- Fe2VCl8 [C2/m]: r²SCAN+U+rVV10 hole eff. mass (c direction) 2.5 m0, mh* along b 30 m0